DFT results

Q: What does r2SCAN meta-GGA give for Li$_2$CdSiS$_2$Se$_2$ (space group Cc) (-1.5% biaxial strain in the (001) plane)?
A: The hole mass (harmonic mean over directions) is 0.951 m_e, the energy relative to the unstrained cell is 2.774 meV/atom and the mean in-plane stress, positive in tension is -1.256 GPa.

Task: estimate the DFT (PBEsol) result for KNaTa$_2$O$_6$ (space group Amm2) (remark: doubtful).
Answer: electron effective mass 0.39 m_e

Q: What does r2SCAN meta-GGA give for NaCl$_3$ (space group R$\bar{3}$m)?
A: The elastic constant C11 is 14.79 GPa, the elastic constant C12 is 10.77 GPa, the elastic constant C13 is 16.98 GPa, the elastic constant C33 is 69.49 GPa and the elastic constant C44 is -0.64 GPa.

Q: What does MACE-MPA-0 (machine-learned potential) give for SrCr$_7$O$_{12}$ (space group Im$\bar{3}$)?
A: The lowest optical phonon at the zone centre (negative if imaginary) is -119.7 cm⁻¹.

Task: estimate the PET-OMAD-S (machine-learned potential) result for Mg$_4$CuGa (space group I422) (+2.4% biaxial strain in the (110) plane).
Answer: volume 19.2 Å³/atom

Task: estimate the r2SCAN meta-GGA result for HgInAsSe (space group R3m) (+1.12% shear strain between [1-100] and [11-20]).
Answer: energy relative to the unstrained cell 0.246 meV/atom and shear stress 0.258 GPa

Q: What does DFT (PBEsol) give for Ta$_3$Sc$_2$S$_6$ (space group R32)?
A: The density is 7.336 g/cm³, the mean distance to the nearest neighbour is 2.496 Å, the lattice constant a is 5.694 Å, the lattice constant c is 19.95 Å and the mean distance from the Sc site to its 9 nearest neighbours is 2.814 Å.

Q: What does DFT (PBEsol) give for Cd$_3$Mg$_3$S$_2$Se$_4$ (space group P3m1) (-2% uniaxial strain along [11-20])?
A: The volume is 25.8 Å³/atom.

Task: estimate the r2SCAN+SOC result for Ta$_6$CrOsRu$_4$ (space group Immm) (at 6 GPa).
Answer: density of states within about 0.4 eV of the Fermi level 0.797 states/eV per atom

Q: What does HSE06@PBE give for Zn$_2$Ga$_3$AlO$_8$ (space group R$\bar{3}$m) (+5.4% shear strain between [1-100] and [0001])?
A: The computed smallest direct gap is 4.656 eV.

Q: What does B1WC give for In$_6$MoO$_{12}$ (space group R$\bar{3}$)?
A: The computed smallest direct gap is 3.642 eV.

Task: estimate the r2SCAN meta-GGA result for Cd2BO3F (space group R-3c).
Answer: formation energy -1.92 eV/atom

Task: estimate the r2SCAN meta-GGA result for Cs2TaBr6 (space group Fm-3m).
Answer: lattice constant a 10.85 Å, density 4.823 g/cm³ and mean distance to the nearest neighbour 2.852 Å

Task: estimate the AM05 result for LiCa$_2$AgCl$_6$ (space group R3) (-1% biaxial strain in the (0001) plane).
Answer: volume 24.3 Å³/atom

Task: estimate the rVV10 result for CHN5Te3 (space group Cc).
Answer: density 4.389 g/cm³, mean distance to the nearest neighbour 1.648 Å, lattice constant a 9.423 Å, lattice constant b 11.43 Å, lattice constant c 6.547 Å and β of the conventional cell 91.28 °

Task: estimate the AK13 result for BaCu$_2$GeS$_4$ (space group I$\bar{4}$2m).
Answer: computed band gap 1.56 eV
Experiment gives BaCu2GeS4 (trigonal) a band gap of 2.47 eV.